Relaxed structures from a DFT study of CH3OH adsorbed on Rh(211) precovered with 2.8 CH2CHCH2 per nm²

They can include metastable forms and reference structures, such as a clean host or a free molecule. Learned potentials proposed many of the starting structures, and made any amorphous part.

A slab (C10H19ORh72), relaxed in rev-vdW-DF2 with the first 36 atoms held:
102
Lattice="10.4379 0 0 -2.0876 10.227 0 0 0 25" pbc="T T F"
Rh 9.394 0.852 6
Rh 7.307 2.557 6
Rh 5.219 4.261 6
Rh 3.131 5.966 6
Rh 1.044 7.67 6
Rh -1.044 9.375 6
Rh 3.479 0 6.778
Rh 1.392 1.704 6.778
Rh -0.696 3.409 6.778
Rh 7.654 5.114 6.778
Rh 5.567 6.818 6.778
Rh 3.479 8.523 6.778
Rh 5.915 0.852 7.556
Rh 3.827 2.557 7.556
Rh 1.74 4.261 7.556
Rh -0.348 5.966 7.556
Rh 8.002 7.67 7.556
Rh 5.915 9.375 7.556
Rh 0 0 8.334
Rh 8.35 1.704 8.334
Rh 6.263 3.409 8.334
Rh 4.175 5.114 8.334
Rh 2.088 6.818 8.334
Rh 0 8.523 8.334
Rh 2.436 0.852 9.112
Rh 0.348 2.557 9.112
Rh 8.698 4.261 9.112
Rh 6.611 5.966 9.112
Rh 4.523 7.67 9.112
Rh 2.436 9.375 9.112
Rh 6.959 0 9.89
Rh 4.871 1.704 9.89
Rh 2.783 3.409 9.89
Rh 0.696 5.114 9.89
Rh -1.392 6.818 9.89
Rh 6.959 8.523 9.89
Rh 7.294 2.543 10.649
Rh 3.119 5.951 10.646
Rh -1.054 9.36 10.649
Rh 9.381 0.836 10.652
Rh 5.209 4.243 10.655
Rh 1.027 7.654 10.654
Rh 1.372 1.69 11.421
Rh 9.73 3.385 11.421
Rh 7.653 5.103 11.396
Rh 5.555 6.8 11.401
Rh 3.466 8.506 11.4
Rh 1.381 10.22 11.395
Rh 5.918 0.863 12.194
Rh 3.838 2.558 12.239
Rh 1.734 4.262 12.207
Rh -0.35 5.97 12.238
Rh 8.014 7.673 12.195
Rh 5.923 9.376 12.204
Rh 8.337 1.693 13.011
Rh 6.273 3.414 13.029
Rh 4.183 5.117 13.006
Rh 2.089 6.828 12.999
Rh 0 8.53 13.031
Rh 8.347 10.205 13.006
Rh 2.419 0.834 13.693
Rh 8.691 4.234 13.693
Rh 6.59 5.95 13.677
Rh 4.518 7.671 13.692
Rh 2.424 9.351 13.681
Rh 0.341 2.541 13.758
Rh 4.825 1.618 14.508
Rh 2.786 3.409 14.464
Rh 0.705 5.152 14.481
Rh 8.965 6.737 14.511
Rh 6.932 8.484 14.465
Rh 4.834 10.197 14.462
H 9.561 1.091 15.449
O -0.292 1.778 15.863
H 2.228 6.871 15.881
H 4.068 5.188 15.968
H 1.23 0.342 16.109
C 3.359 4.389 16.225
C 1.502 6.106 16.185
C 6.887 0.538 16.478
C 4.419 1.055 16.539
C 5.774 1.475 16.515
C 1.998 4.796 16.465
H 7.531 5.537 16.514
C 8.464 6.11 16.498
C 7.123 8.251 16.536
C 8.381 7.526 16.567
H 2.119 10.21 16.619
C 0.69 1.118 16.682
H 6.008 2.529 16.708
H 7.851 0.974 16.766
H 0.682 6.489 16.796
H 6.238 7.667 16.828
H -1.158 8.092 16.838
H 3.776 3.64 16.905
H -1.124 5.587 16.94
H 3.653 1.701 16.966
H 1.403 1.885 17.004
H 7.137 9.244 16.998
H 4.608 9.794 16.962
H 1.372 4.138 17.077
H 0.203 0.674 17.566

A slab (C10H19ORh72), relaxed in rev-vdW-DF2 with the first 36 atoms held:
102
Lattice="10.4379 0 0 -2.0876 10.227 0 0 0 25" pbc="T T F"
Rh 9.394 0.852 6
Rh 7.307 2.557 6
Rh 5.219 4.261 6
Rh 3.131 5.966 6
Rh 1.044 7.67 6
Rh -1.044 9.375 6
Rh 3.479 0 6.778
Rh 1.392 1.704 6.778
Rh -0.696 3.409 6.778
Rh 7.654 5.114 6.778
Rh 5.567 6.818 6.778
Rh 3.479 8.523 6.778
Rh 5.915 0.852 7.556
Rh 3.827 2.557 7.556
Rh 1.74 4.261 7.556
Rh -0.348 5.966 7.556
Rh 8.002 7.67 7.556
Rh 5.915 9.375 7.556
Rh 0 0 8.334
Rh 8.35 1.704 8.334
Rh 6.263 3.409 8.334
Rh 4.175 5.114 8.334
Rh 2.088 6.818 8.334
Rh 0 8.523 8.334
Rh 2.436 0.852 9.112
Rh 0.348 2.557 9.112
Rh 8.698 4.261 9.112
Rh 6.611 5.966 9.112
Rh 4.523 7.67 9.112
Rh 2.436 9.375 9.112
Rh 6.959 0 9.89
Rh 4.871 1.704 9.89
Rh 2.783 3.409 9.89
Rh 0.696 5.114 9.89
Rh -1.392 6.818 9.89
Rh 6.959 8.523 9.89
Rh 9.38 0.84 10.648
Rh -1.056 9.36 10.649
Rh 7.291 2.543 10.652
Rh 5.202 4.245 10.662
Rh 3.117 5.951 10.658
Rh 1.032 7.652 10.657
Rh 1.376 1.688 11.407
Rh 9.724 3.4 11.402
Rh 7.639 5.098 11.403
Rh 5.551 6.797 11.404
Rh 3.468 8.513 11.4
Rh 1.372 10.217 11.399
Rh 5.909 0.867 12.185
Rh 3.837 2.554 12.225
Rh 1.74 4.276 12.196
Rh -0.348 5.968 12.233
Rh 8.014 7.67 12.192
Rh 5.929 9.383 12.209
Rh 8.347 1.708 13.021
Rh 6.257 3.416 13.03
Rh 4.163 5.109 13.042
Rh 2.099 6.825 13.036
Rh 0.012 8.527 13.006
Rh 8.341 10.223 13.02
Rh 2.414 0.84 13.699
Rh 0.324 2.535 13.683
Rh 8.659 4.255 13.696
Rh 6.594 5.954 13.7
Rh 4.513 7.667 13.704
Rh 2.421 9.367 13.691
Rh 4.823 10.206 14.439
Rh 4.842 1.662 14.505
Rh 2.699 3.365 14.462
Rh 0.626 5.035 14.492
Rh -1.379 6.845 14.479
Rh 6.907 8.474 14.457
H -0.194 8.817 15.915
H 3.113 8.138 15.984
C -0.639 7.856 16.199
C 7.142 0.827 16.328
H 8.047 9.959 16.291
H 8.148 1.261 16.384
C 6.042 1.774 16.378
H 6.291 2.843 16.384
C 7.549 8.983 16.373
C 2.574 3.964 16.466
C 0.139 4.558 16.535
C 1.503 4.945 16.512
C 8.41 7.833 16.505
C 4.707 1.375 16.635
H -0.106 3.494 16.628
H 3.57 4.335 16.74
H 1.778 5.992 16.689
H 0.043 7.198 16.737
H 4.622 6.708 16.784
H 4.511 0.322 16.868
H 2.317 3.002 16.935
H -0.623 5.231 16.93
O 2.913 7.928 16.927
H 8.003 6.968 17.04
H 6.66 8.987 17.01
H 4.92 10.17 16.969
H 4.014 2.087 17.073
C 4.071 7.334 17.509
H 4.765 8.096 17.91
H 3.737 6.704 18.346

A slab (C10H19ORh72), relaxed in rev-vdW-DF2 with the first 36 atoms held:
102
Lattice="10.4379 0 0 -2.0876 10.227 0 0 0 25" pbc="T T F"
Rh 9.394 0.852 6
Rh 7.307 2.557 6
Rh 5.219 4.261 6
Rh 3.131 5.966 6
Rh 1.044 7.67 6
Rh -1.044 9.375 6
Rh 3.479 0 6.778
Rh 1.392 1.704 6.778
Rh -0.696 3.409 6.778
Rh 7.654 5.114 6.778
Rh 5.567 6.818 6.778
Rh 3.479 8.523 6.778
Rh 5.915 0.852 7.556
Rh 3.827 2.557 7.556
Rh 1.74 4.261 7.556
Rh -0.348 5.966 7.556
Rh 8.002 7.67 7.556
Rh 5.915 9.375 7.556
Rh 0 0 8.334
Rh 8.35 1.704 8.334
Rh 6.263 3.409 8.334
Rh 4.175 5.114 8.334
Rh 2.088 6.818 8.334
Rh 0 8.523 8.334
Rh 2.436 0.852 9.112
Rh 0.348 2.557 9.112
Rh 8.698 4.261 9.112
Rh 6.611 5.966 9.112
Rh 4.523 7.67 9.112
Rh 2.436 9.375 9.112
Rh 6.959 0 9.89
Rh 4.871 1.704 9.89
Rh 2.783 3.409 9.89
Rh 0.696 5.114 9.89
Rh -1.392 6.818 9.89
Rh 6.959 8.523 9.89
Rh 3.118 5.949 10.648
Rh 9.382 0.837 10.654
Rh 7.294 2.541 10.655
Rh 5.208 4.241 10.658
Rh 1.026 7.655 10.657
Rh -1.056 9.359 10.655
Rh 1.379 1.683 11.406
Rh 9.725 3.39 11.405
Rh 7.651 5.099 11.399
Rh 5.555 6.799 11.401
Rh 3.466 8.507 11.4
Rh 1.379 10.219 11.399
Rh 5.916 0.863 12.188
Rh 3.836 2.555 12.243
Rh 1.743 4.272 12.199
Rh -0.351 5.97 12.24
Rh 8.016 7.67 12.189
Rh 5.926 9.384 12.195
Rh 8.348 1.694 13.034
Rh 6.275 3.412 13.033
Rh 4.182 5.112 13.012
Rh 2.087 6.828 13.005
Rh -0.001 8.534 13.034
Rh 8.343 10.216 13.034
Rh 2.402 0.84 13.706
Rh 0.342 2.55 13.694
Rh 8.699 4.224 13.702
Rh 6.591 5.947 13.681
Rh 4.518 7.667 13.69
Rh 2.422 9.352 13.684
Rh 4.823 10.182 14.445
Rh 4.827 1.618 14.506
Rh 2.77 3.392 14.467
Rh 0.696 5.131 14.48
Rh 8.967 6.744 14.508
Rh 6.923 8.461 14.45
H 2.236 6.841 15.875
H 4.064 5.162 15.968
H -0.238 2.235 16.06
C 3.354 4.365 16.228
C 1.506 6.082 16.183
C 6.979 0.573 16.436
H 1.279 0.627 16.525
C 5.859 1.497 16.488
C 1.994 4.77 16.469
C 8.497 6.234 16.54
C 8.538 7.654 16.526
C 7.345 8.481 16.492
H 7.968 1.004 16.634
C 4.509 1.067 16.556
H 6.09 2.558 16.645
H 7.518 5.747 16.609
H -0.945 8.16 16.716
H 2.222 10.221 16.653
H 0.689 6.47 16.795
H 7.474 9.53 16.776
H 3.77 3.612 16.904
H 6.444 8.02 16.924
H 4.721 9.836 16.942
H 3.744 1.707 16.993
O -0.325 1.91 16.987
H -1.125 5.655 16.972
H 1.362 4.112 17.074
C 0.884 1.25 17.35
H 1.67 1.966 17.649
H 0.661 0.606 18.213

A slab (C10H19ORh72), relaxed in rev-vdW-DF2 with the first 36 atoms held:
102
Lattice="10.4379 0 0 -2.0876 10.227 0 0 0 25" pbc="T T F"
Rh 9.394 0.852 6
Rh 7.307 2.557 6
Rh 5.219 4.261 6
Rh 3.131 5.966 6
Rh 1.044 7.67 6
Rh -1.044 9.375 6
Rh 3.479 0 6.778
Rh 1.392 1.704 6.778
Rh -0.696 3.409 6.778
Rh 7.654 5.114 6.778
Rh 5.567 6.818 6.778
Rh 3.479 8.523 6.778
Rh 5.915 0.852 7.556
Rh 3.827 2.557 7.556
Rh 1.74 4.261 7.556
Rh -0.348 5.966 7.556
Rh 8.002 7.67 7.556
Rh 5.915 9.375 7.556
Rh 0 0 8.334
Rh 8.35 1.704 8.334
Rh 6.263 3.409 8.334
Rh 4.175 5.114 8.334
Rh 2.088 6.818 8.334
Rh 0 8.523 8.334
Rh 2.436 0.852 9.112
Rh 0.348 2.557 9.112
Rh 8.698 4.261 9.112
Rh 6.611 5.966 9.112
Rh 4.523 7.67 9.112
Rh 2.436 9.375 9.112
Rh 6.959 0 9.89
Rh 4.871 1.704 9.89
Rh 2.783 3.409 9.89
Rh 0.696 5.114 9.89
Rh -1.392 6.818 9.89
Rh 6.959 8.523 9.89
Rh -1.046 9.367 10.642
Rh 9.385 0.835 10.652
Rh 7.295 2.543 10.651
Rh 5.209 4.249 10.65
Rh 3.122 5.949 10.658
Rh 1.031 7.656 10.658
Rh 1.376 1.693 11.415
Rh 9.728 3.39 11.416
Rh 7.639 5.1 11.417
Rh 5.557 6.788 11.428
Rh 3.473 8.499 11.403
Rh 1.39 10.218 11.395
Rh 5.934 0.848 12.196
Rh 3.835 2.571 12.216
Rh 1.721 4.264 12.205
Rh -0.345 5.972 12.225
Rh 7.999 7.671 12.18
Rh 5.913 9.365 12.232
Rh 8.349 1.7 13.004
Rh 6.264 3.398 13.016
Rh 4.17 5.102 13.023
Rh 2.087 6.83 13.021
Rh 0.011 8.53 13.028
Rh -2.067 10.216 12.992
Rh 2.449 0.838 13.695
Rh 8.705 4.23 13.68
Rh 4.504 7.654 13.695
Rh 2.434 9.364 13.696
Rh 0.337 2.523 13.753
Rh 6.58 5.916 13.8
Rh 6.944 8.535 14.432
Rh 4.851 1.653 14.46
Rh 2.744 3.374 14.463
Rh 0.684 5.135 14.49
Rh 8.983 6.775 14.462
Rh 4.873 10.197 14.508
H 9.527 1.028 15.408
O -0.328 1.683 15.876
C 6.625 5.61 15.891
H 1.171 0.212 16.061
H 6.505 4.539 16.091
H 5.759 6.199 16.237
H 2.049 6.712 16.18
C 1.243 5.989 16.349
C 7.929 6.161 16.28
C 8.156 7.574 16.28
C 6.633 1.179 16.434
H 7.475 1.88 16.41
C 2.915 4.082 16.424
H 3.733 4.816 16.424
H 7.222 8.216 16.35
C 5.311 1.76 16.491
C 1.579 4.621 16.548
C 4.836 10.028 16.633
C 0.616 0.944 16.676
H 5.281 2.82 16.767
H 8.64 5.5 16.79
H 0.365 6.393 16.858
H -1.465 8.02 16.855
H 4.027 9.355 16.94
H 4.54 1.154 16.991
H 3.125 3.196 17.034
H 0.814 3.967 16.981
H 5.821 9.763 17.023
H 1.322 1.669 17.097
H 0.086 0.428 17.495
